Calculated properties

DFT (r2SCAN) gives WNbS₃Te (P3m1, trigonal) (remark: doubtful: it includes the strain energy of another functional's geometry) a formation energy of -0.83 eV per atom.
PET-OMat-S (machine-learned potential) gives AlIrZn₂ (I-4m2, tetragonal) a formation energy of -0.38 eV per atom.
PET-OMat-S (machine-learned potential) gives Li₃VSe₄ (P-43m, cubic) a formation energy of -0.98 eV per atom.
PET-OMat-S (machine-learned potential) predicts that Ti₃Zn₂Ga (P4/mmm, tetragonal) has a formation energy of -0.30 eV per atom.
PET-OMAD-S (machine-learned potential) predicts that In2PSb (Cm) has a formation energy of -0.11 eV per atom.
DFT (LDA) predicts that ordered Mg₀.₂₅Cd₀.₅Zn₀.₂₅Te (Cm, monoclinic) has a formation energy of -0.37 eV per atom.
WC gives Zn₂HgSe₂Te (Cm, monoclinic) a formation energy of -0.40 eV per atom.
BEEF-vdW gives MoNi₄ (R-3m, rhombohedral) a formation energy of 0.12 eV per atom.
PET-OMAD-S (machine-learned potential) gives Zn2LaSi2 (P4/mmm) a formation energy of -0.42 eV per atom.
optB88-vdW gives NaAgAlF₆ (C2, monoclinic) (remark: doubtful: it includes the strain energy of another functional's geometry) a formation energy of -2.72 eV per atom.
DFT-PBEsol predicts that Sr₄PbTe₃Se₂ (Cm, monoclinic) has a formation energy of -1.57 eV per atom.
DFT (r2SCAN) gives InGa₂Al₃Sb₆ (P3m1, trigonal) a formation energy of -0.24 eV per atom.
DFT-PBEsol predicts that K₂B₂ZrO₆ (R-3m, rhombohedral) has a formation energy of -2.71 eV per atom.
r2SCAN+rVV10 predicts that WNi2 (Cmcm) has a formation energy of -0.04 eV per atom.
DFT-PBEsol gives ZrSi₂C₃ (I-4m2, tetragonal) a formation energy of -0.01 eV per atom.
optPBE-vdW predicts that ordered Hg₀.₇₅Mg₀.₂₅Se₀.₅Te₀.₅ (R3m, rhombohedral) has a formation energy of -0.34 eV per atom.
RPA@r2SCAN predicts that Zr₂InC (R-3m, rhombohedral) has a formation energy of -0.79 eV per atom.
SevenNet-0 (machine-learned potential) gives CsClF₆ (R-3m, rhombohedral) a formation energy of -1.24 eV per atom.
r2SCAN+SOC gives Cu2CdSiSeTe3 (Cm) (remark: doubtful: it includes the strain energy of another functional's geometry) a formation energy of -0.27 eV per atom.
LAK gives RuNi₇ (Fm-3m, cubic) (remark: doubtful: it includes the strain energy of another functional's geometry) a formation energy of 0.04 eV per atom.
DFT (LDA) predicts that In₂GeO (R-3m, rhombohedral) has a formation energy of -0.64 eV per atom.
Experiment gives CuInSe2 (I-42d) a formation enthalpy of -200 kJ/mol. WC predicts that CuInSe₂ (P-4m2, tetragonal) (remark: doubtful: it includes the strain energy of another functional's geometry) has a formation energy of -0.40 eV per atom.
hybrid DFT (HSE06) gives RuPt₅ (Cmmm, orthorhombic) a formation energy of 0.03 eV per atom.
SevenNet-0 (machine-learned potential) gives CuAl₃As₂Se₂ (P-4m2, tetragonal) a formation energy of -0.56 eV per atom.
DFT-PBEsol gives Li2BaS2 (I4/mmm) a formation energy of -1.66 eV per atom.
DFT (r2SCAN) gives Hg3HfTi2N6 (C2/m) a formation energy of -0.65 eV per atom.
hybrid DFT (HSE06) gives Ca₄Cd (I4/m, tetragonal) a formation energy of -0.13 eV per atom.
rev-vdW-DF2 gives YTiZr (P3m1) a formation energy of 0.22 eV per atom.
HSE06+D3(BJ) gives BiSbAlS₄Br (Cm, monoclinic) a formation energy of -0.83 eV per atom.
hybrid DFT (HSE06) gives GaAl₂Ge (R3m, rhombohedral) (remark: doubtful: it includes the strain energy of another functional's geometry) a formation energy of 0.11 eV per atom.
vdW-DF2 predicts that MoRu₄Co (R3, rhombohedral) (remark: doubtful: it includes the strain energy of another functional's geometry) has a formation energy of 0.15 eV per atom.
PET-MAD-S 1.6 (machine-learned potential) gives Pt₅InAs (P4/mmm, tetragonal) a formation energy of -0.40 eV per atom.